Simulation summary

Task: estimate the RPBE on r2SCAN geometries result for W solute in hexagonal ZrB2 (space group P6/mmm, hexagonal) (element-rich limits at μi = μi(pure element) or where a vacancy formation energy reaches zero, other compounds neglected) (remark: the same calculation in r2SCAN missed its lab check; may not be converged with the cell's size; this route is in doubt).
Answer: equilibrium activation energy of diffusion by Zr vacancies, from its most stable site (Zr-rich) 10.94 eV and equilibrium activation energy of diffusion by Zr vacancies, from its most stable site (B-rich) 7.95 eV